Simulation summary

PET-OMAD-S+D3(BJ) (machine-learned potential) run on AuPS2 in Cm finished: enthalpy of formation = -0.16 eV per atom
HSE06 run on Ga₂GeTe in I4̄2d finished: enthalpy of formation = -0.25 eV per atom
r²SCAN run on Ba₄LiB₃N₆ in Im3̄m finished: average volume per atom = 17.3 A^3/atom
PBEsol run on rutile GeO2 in P42/mnm, +1% uniaxial strain along [110] finished: strain energy = 1.013 meV atom⁻¹, uniaxial normal stress (compression negative) = 3.948 GPa